{"compound": "Li2BaCaBi2", "space_group": "P-3m1", "method": "vdW-DF3-opt2", "formation energy [eV per atom]": -0.89}
{"compound": "lithium potassium tungstate", "space_group": "I-4", "method": "DFT-LDA", "remark": "doubtful: it includes the strain energy of another functional's geometry", "formation energy [eV per atom]": -2.47}
{"compound": "In2Al5As4Sb3", "space_group": "R3m", "method": "optB88-vdW", "remark": "doubtful: it includes the strain energy of another functional's geometry", "formation energy [eV per atom]": -0.31}
{"compound": "SrSc2HfO6", "space_group": "P-3m1", "method": "rSCAN", "remark": "doubtful: it includes the strain energy of another functional's geometry", "formation energy [eV per atom]": -3.60}